First-principles data

Zr impurity at the Σ7 (321)[-111] symmetric tilt grain boundary of face-centered cubic Rh, Rh substitutional site, 1.4 Å off the boundary plane, 1 solute/0.81 nm² | r2SCAN meta-GGA (remark: this method missed its lab check) | segregation energy relative to a substitutional site in bulk Rh (negative = favorable segregation) -0.09 eV